formula & system & functional & remark & result \\
\hline
gaseous Se(OEt) & name: ethoxoselenium & G0W0@ωB97X-D3(BJ)//ωB97X-D3(BJ) & not checked against measurements & negative of the energy of occupied level 13 relative to vacuum, counted from the highest, degenerate levels grouped 16.7 eV; negative of the energy of occupied level 14 relative to vacuum, counted from the highest, degenerate levels grouped 19.8 eV; negative of the energy of occupied level 15 relative to vacuum, counted from the highest, degenerate levels grouped 20.2 eV; negative of the energy of occupied level 16 relative to vacuum, counted from the highest, degenerate levels grouped 21.9 eV; negative of the energy of occupied level 17 relative to vacuum, counted from the highest, degenerate levels grouped 24.7 eV; negative of the energy of occupied level 18 relative to vacuum, counted from the highest, degenerate levels grouped 31.7 eV \\
gaseous Pt(PF3)4 & name: tetrakis(trifluorophosphine)platinum & G0W0@ωB97X-D3(BJ)//ωB97X-D3(BJ) & not checked against measurements & negative of the energy of occupied level 13 relative to vacuum, counted from the highest, degenerate levels grouped 38.5 eV; negative of the energy of occupied level 14 relative to vacuum, counted from the highest, degenerate levels grouped 40.0 eV \\
gaseous Mo(CO)4(NMe3) & name: tetracarbonyl(trimethylamine)molybdenum & G0W0@ωB97X-D3(BJ)//ωB97X-D3(BJ) & not checked against measurements & negative of the energy of occupied level 13 relative to vacuum, counted from the highest, degenerate levels grouped 17.3 eV; negative of the energy of occupied level 14 relative to vacuum, counted from the highest, degenerate levels grouped 17.5 eV; negative of the energy of occupied level 15 relative to vacuum, counted from the highest, degenerate levels grouped 18.2 eV; negative of the energy of occupied level 16 relative to vacuum, counted from the highest, degenerate levels grouped 18.5 eV; negative of the energy of occupied level 17 relative to vacuum, counted from the highest, degenerate levels grouped 21.0 eV; negative of the energy of occupied level 18 relative to vacuum, counted from the highest, degenerate levels grouped 24.1 eV \\
gaseous WH2Cl2 & name: dichlorodihydridotungsten & G0W0@ωB97X-D3(BJ)//ωB97X-D3(BJ) & not checked against measurements & negative of the energy of occupied level 13 relative to vacuum, counted from the highest, degenerate levels grouped 14.4 eV; negative of the energy of occupied level 14 relative to vacuum, counted from the highest, degenerate levels grouped 25.2 eV \\
gaseous YH(NMe2)2 & name: bis(dimethylamido)hydridoyttrium & G0W0@ωB97X-D3(BJ)//ωB97X-D3(BJ) & not checked against measurements & negative of the energy of occupied level 13 relative to vacuum, counted from the highest, degenerate levels grouped 31.7 eV \\
gaseous WO2(NH2) & name: amidodioxotungsten & G0W0@ωB97X-D3(BJ)//ωB97X-D3(BJ) & not checked against measurements & negative of the energy of occupied level 13 relative to vacuum, counted from the highest, degenerate levels grouped 28.4 eV \\
gaseous AsMe2(NHtBu) & name: (tert-butylamino)dimethylarsine & G0W0@ωB97X-D3(BJ)//ωB97X-D3(BJ) & not checked against measurements & negative of the energy of occupied level 13 relative to vacuum, counted from the highest, degenerate levels grouped 22.2 eV; negative of the energy of occupied level 14 relative to vacuum, counted from the highest, degenerate levels grouped 22.9 eV; negative of the energy of occupied level 15 relative to vacuum, counted from the highest, degenerate levels grouped 24.2 eV; negative of the energy of occupied level 16 relative to vacuum, counted from the highest, degenerate levels grouped 27.3 eV \\
gaseous SiCl2(py) & name: dichloro(pyridine)silicon & G0W0@ωB97X-D3(BJ)//ωB97X-D3(BJ) & - & negative of the energy of occupied level 13 relative to vacuum, counted from the highest, degenerate levels grouped 16.7 eV; negative of the energy of occupied level 14 relative to vacuum, counted from the highest, degenerate levels grouped 17.3 eV; negative of the energy of occupied level 15 relative to vacuum, counted from the highest, degenerate levels grouped 17.5 eV; negative of the energy of occupied level 16 relative to vacuum, counted from the highest, degenerate levels grouped 19.2 eV \\
gaseous Sc(NMe2)2(OH) & name: bis(dimethylamido)(hydroxo)scandium & G0W0@ωB97X-D3(BJ)//ωB97X-D3(BJ) & not checked against measurements & negative of the energy of occupied level 13 relative to vacuum, counted from the highest, degenerate levels grouped 15.9 eV; negative of the energy of occupied level 14 relative to vacuum, counted from the highest, degenerate levels grouped 19.5 eV; negative of the energy of occupied level 15 relative to vacuum, counted from the highest, degenerate levels grouped 22.5 eV; negative of the energy of occupied level 16 relative to vacuum, counted from the highest, degenerate levels grouped 26.7 eV; negative of the energy of occupied level 17 relative to vacuum, counted from the highest, degenerate levels grouped 29.2 eV; negative of the energy of occupied level 18 relative to vacuum, counted from the highest, degenerate levels grouped 37.9 eV \\
gaseous S(OH)(OtBu) & name: (tert-butoxo)(hydroxo)sulfur & G0W0@ωB97X-D3(BJ)//ωB97X-D3(BJ) & not checked against measurements & negative of the energy of occupied level 13 relative to vacuum, counted from the highest, degenerate levels grouped 21.9 eV; negative of the energy of occupied level 14 relative to vacuum, counted from the highest, degenerate levels grouped 22.7 eV; negative of the energy of occupied level 15 relative to vacuum, counted from the highest, degenerate levels grouped 25.6 eV; negative of the energy of occupied level 16 relative to vacuum, counted from the highest, degenerate levels grouped 31.5 eV; negative of the energy of occupied level 17 relative to vacuum, counted from the highest, degenerate levels grouped 32.7 eV \\
gaseous VH(NHMe)3 & name: hydridotris(methylamido)vanadium & G0W0@ωB97X-D3(BJ)//ωB97X-D3(BJ) & not checked against measurements & negative of the energy of occupied level 13 relative to vacuum, counted from the highest, degenerate levels grouped 14.9 eV; negative of the energy of occupied level 14 relative to vacuum, counted from the highest, degenerate levels grouped 15.8 eV; negative of the energy of occupied level 15 relative to vacuum, counted from the highest, degenerate levels grouped 16.1 eV; negative of the energy of occupied level 16 relative to vacuum, counted from the highest, degenerate levels grouped 21.3 eV; negative of the energy of occupied level 17 relative to vacuum, counted from the highest, degenerate levels grouped 26.5 eV \\
gaseous Co(allyl)(CO)3 & name: (allyl)tricarbonylcobalt & G0W0@ωB97X-D3(BJ)//ωB97X-D3(BJ) & not checked against measurements & negative of the energy of occupied level 13 relative to vacuum, counted from the highest, degenerate levels grouped 16.3 eV; negative of the energy of occupied level 14 relative to vacuum, counted from the highest, degenerate levels grouped 16.7 eV; negative of the energy of occupied level 15 relative to vacuum, counted from the highest, degenerate levels grouped 18.8 eV; negative of the energy of occupied level 16 relative to vacuum, counted from the highest, degenerate levels grouped 19.0 eV; negative of the energy of occupied level 17 relative to vacuum, counted from the highest, degenerate levels grouped 19.2 eV; negative of the energy of occupied level 18 relative to vacuum, counted from the highest, degenerate levels grouped 21.9 eV \\
gaseous SiMe(NMe2)2 & name: bis(dimethylamido)(methyl)silicon & G0W0@ωB97X-D3(BJ)//ωB97X-D3(BJ) & not checked against measurements & negative of the energy of occupied level 13 relative to vacuum, counted from the highest, degenerate levels grouped 15.2 eV; negative of the energy of occupied level 14 relative to vacuum, counted from the highest, degenerate levels grouped 15.5 eV; negative of the energy of occupied level 15 relative to vacuum, counted from the highest, degenerate levels grouped 16.0 eV; negative of the energy of occupied level 16 relative to vacuum, counted from the highest, degenerate levels grouped 17.0 eV; negative of the energy of occupied level 17 relative to vacuum, counted from the highest, degenerate levels grouped 20.1 eV; negative of the energy of occupied level 18 relative to vacuum, counted from the highest, degenerate levels grouped 20.7 eV \\
gaseous Ga(OiPr)2 & name: diisopropoxogallium & G0W0@ωB97X-D3(BJ)//ωB97X-D3(BJ) & not checked against measurements & negative of the energy of occupied level 13 relative to vacuum, counted from the highest, degenerate levels grouped 15.2 eV; negative of the energy of occupied level 14 relative to vacuum, counted from the highest, degenerate levels grouped 15.8 eV; negative of the energy of occupied level 15 relative to vacuum, counted from the highest, degenerate levels grouped 16.1 eV; negative of the energy of occupied level 16 relative to vacuum, counted from the highest, degenerate levels grouped 19.1 eV; negative of the energy of occupied level 17 relative to vacuum, counted from the highest, degenerate levels grouped 19.5 eV; negative of the energy of occupied level 18 relative to vacuum, counted from the highest, degenerate levels grouped 22.5 eV \\
gaseous Ta(NtBu)(NH2)2 & name: diamido(tert-butylimido)tantalum & G0W0@ωB97X-D3(BJ)//ωB97X-D3(BJ) & not checked against measurements & negative of the energy of occupied level 13 relative to vacuum, counted from the highest, degenerate levels grouped 15.0 eV; negative of the energy of occupied level 14 relative to vacuum, counted from the highest, degenerate levels grouped 16.3 eV; negative of the energy of occupied level 15 relative to vacuum, counted from the highest, degenerate levels grouped 17.2 eV; negative of the energy of occupied level 16 relative to vacuum, counted from the highest, degenerate levels grouped 21.9 eV; negative of the energy of occupied level 17 relative to vacuum, counted from the highest, degenerate levels grouped 22.2 eV; negative of the energy of occupied level 18 relative to vacuum, counted from the highest, degenerate levels grouped 25.9 eV \\
gaseous LaCl3(OMe2) & name: trichloro(dimethyl ether)lanthanum & G0W0@ωB97X-D3(BJ)//ωB97X-D3(BJ) & not checked against measurements & negative of the energy of occupied level 13 relative to vacuum, counted from the highest, degenerate levels grouped 25.2 eV; negative of the energy of occupied level 14 relative to vacuum, counted from the highest, degenerate levels grouped 26.6 eV; negative of the energy of occupied level 15 relative to vacuum, counted from the highest, degenerate levels grouped 26.9 eV; negative of the energy of occupied level 16 relative to vacuum, counted from the highest, degenerate levels grouped 34.0 eV \\
gaseous Ni(CO)2(thf) & name: dicarbonyl(tetrahydrofuran)nickel & G0W0@ωB97X-D3(BJ)//ωB97X-D3(BJ) & not checked against measurements & negative of the energy of occupied level 13 relative to vacuum, counted from the highest, degenerate levels grouped 15.7 eV; negative of the energy of occupied level 14 relative to vacuum, counted from the highest, degenerate levels grouped 15.8 eV; negative of the energy of occupied level 15 relative to vacuum, counted from the highest, degenerate levels grouped 17.7 eV; negative of the energy of occupied level 16 relative to vacuum, counted from the highest, degenerate levels grouped 17.9 eV; negative of the energy of occupied level 17 relative to vacuum, counted from the highest, degenerate levels grouped 18.0 eV; negative of the energy of occupied level 18 relative to vacuum, counted from the highest, degenerate levels grouped 18.2 eV \\